At the DFT-r2SCAN level, MnPt2Sn4 in R-3m shows a cell parameter a of 4.374 angstrom, a cell parameter along the c axis of 27.40 angstrom, a mass per unit volume of 10.10 g/cc, a mean nearest-neighbour distance of 2.710 angstrom and a min. internuclear distance of 2.643 angstrom.
According to DFT-r2SCAN, Va_{Cd}⁰ (site 2 of 4) in ZnCd4Mg2Se7 in R3m (supercell of 42 atoms) has an average outward breathing displacement of the defect's nearest neighbours of -0.177 angstrom and a displacement d_max of the most displaced host atom of 0.211 angstrom.
According to DFT-r2SCAN, Ir substituting for Co in L12 TiCo3 in Pm-3m (1 in 24) (remark: doubtful) has an energy of substitution of -0.9 eV.
At the DFT-PBEsol level, Cd_{Mg} (next to 4 Hf and 8 In) in In4HfMg3 in C2/m (1/12 substitution) shows a cell parameter a of 6.295 angstrom, a lattice constant b of 6.284 angstrom, a cell parameter along the c axis of 9.277 angstrom, a mean distance between the dopant and its 12 nearest neighbours of 3.115 angstrom and a change in average atomic volume of 0.061 %.
At the DFT (LDA) level, the (010) surface of WYO4 in C2/c (10.9-Å-thick slab) shows a vacuum work function of 3.8 eV.
At the HISS level, the (100) surface of GaIn5As2Sb4 in C2 (13.4-Å-thick slab) shows an ionization potential of 5.1 eV.
At the DFT-r2SCAN level, Au8Ti in I4/mmm shows a formation energy per atom of -0.1 eV/atom.
At the DFT-r2SCAN level, SnNi8As2 in P-1 shows a mean atomic volume of 12 Å3/atom.
At the HISS level, the (100) surface of PbSr4S5 in I4/mmm (4.2-Å-thick slab) shows an ionization potential of 5.3 eV.
At the DFT-r2SCAN level, a neutral Hf-on-Ge antisite in HfGe2SiO8 in C2/m (24-atom cell, from the pure elements) shows a formation energy of -4.9 eV.
According to DFT-PBEsol, AuFrI2Cl in I4/mmm has a mean atomic volume of 37 Å3/atom.
According to DFT-r2SCAN, W_{V} in VAgCs2S4 in Fddd (1/4 substitution) has a computed width of the largest electronic gap close to E_F of 1.504 eV and a computed HOMO-LUMO energy gap ΔE_HL of 0.000 eV.
According to r2SCAN+SOC, the (100) surface of tungsten diphosphide (WP2) in Cmc21 (9.5-Å-thick slab) has a vacuum work function of 4.8 eV.
According to MS-PBEl, Bi_{Si} in cubic barium disilicide (1/32 substitution) (remark: doubtful: it includes the strain energy of another functional's geometry) has an energy of substitution of 0.5 eV.
At the AM05 level, Cr3Si-type NiV3 shows a DOS near E_F (about ±0.4 eV) of 1.346 states/eV per atom.
According to PET-OMAD-S (machine-learned potential), Mg3Pd4Sb in C2/m has a mean atomic volume of 16 Å3/atom.
According to AM05, the (001) surface of Nb3CN2 in Immm (18.8 Å film) has a vacuum work function of 3.0 eV.
According to HSEsol, Sr_{Ba} in Al2Mg5Ba in Immm (doped with 12.5% strontium) has a DOS near E_F (about ±0.4 eV) of 0.352 states/eV per atom.
At the DFT-r2SCAN level, Hg_{Cd} in Zn4Cd3Se7 in R3 (1/6 substitution) shows a cell parameter a of 10.96 angstrom, a cell parameter along the c axis of 10.17 angstrom, a mean distance between the dopant and its 4 nearest neighbours of 2.664 angstrom and a change in average atomic volume of 0.150 %.
At the DFT-r2SCAN level, Mg_{Ga} (site 7 of 7) in Ga7P4As3 in Cm (1/14 substitution) shows a cell parameter a of 17.24 angstrom, a lattice constant b of 3.906 angstrom, a cell parameter along the c axis of 9.659 angstrom, a mean distance between the dopant and its 4 nearest neighbours of 2.503 angstrom and a change in average atomic volume of 1.205 %.
At the MACE-MPA-0 (machine-learned potential) level, Al_{Si} in GaMo6Si in Pm-3 (1/4 substitution) shows an energy of substitution of 0.3 eV.
According to WC, SnNi2Sb in Pmmn has a DOS near E_F (about ±0.4 eV) of 0.509 states/eV per atom.
According to HISS, a (001) film of Ca3InGa (about 8 Å thick ({110} on the underlying tetragonal axes)) has a DOS near E_F (about ±0.2 eV) of 0.622 states/eV per atom.
At the DFT-PBEsol level, Va_{Fe}⁰ (next to 8 Fe) in Fe11Ge5 in Pm-3m (supercell of 32 atoms) shows a DOS near E_F (about ±0.4 eV) of 1.043 states/eV per atom, a spin polarization ratio near the Fermi energy of -5.57 %, a total magnetic moment per cell of 26.85 μB and a maximum spin magnetic moment on a single atom of 2.621 μB.
At the DFT-r2SCAN level, the (100) surface of SnAuCu in I4/mmm (6.1-Å-thick slab) shows a mean nearest-neighbour distance of 2.655 angstrom, a film thickness (nucleus to nucleus) of 4.138 angstrom and a min. internuclear distance of 2.596 angstrom.
According to DFT-PBEsol, Bi_{Te} in InNaSeTe in Cc (1/8 substitution) has an energy of substitution of 1.5 eV.
According to PBEsol+DMFT, the (001) surface of Pt2Co in I41/amd (11.4-Å-thick slab) has a computed band-gap energy of 0.0 eV.
According to DFT-HSE06, the (100) surface of Mn2ZrB2 in I4/mmm (10.1-Å-thick slab) has a DOS near E_F (about ±0.2 eV) of 0.346 states/eV per atom, a spin polarization ratio near the Fermi energy of 0.54 % and a maximum spin magnetic moment on a single atom of 3.953 μB.
At the DFT-PBEsol level, the (10-10) surface of SnRh2Y in P63/mmc (3.8-Å-thick slab) shows a vacuum work function of 3.6 eV.
At the SevenNet-0 (machine-learned potential) level, Zn_{Mg}⁰ in Zn2MgO3 in P-3m1 (48-atom supercell, referenced to the pure elements) shows a formation energy of 2.8 eV.
According to DFT-HSE06, a neutral Ir vacancy in SrIr2Zn in R-3m (32-atom cell, from the pure elements) (remark: doubtful: it includes the strain energy of another functional's geometry) has a formation energy of 0.9 eV.
At the r2SCAN+D3(BJ) level, WNaCs2F6 in Fm-3m (remark: doubtful: the average over energy may be far from the value at the Fermi level itself, and can even change the other way) shows a DOS near E_F (about ±0.4 eV) of 0.837 states/eV per atom.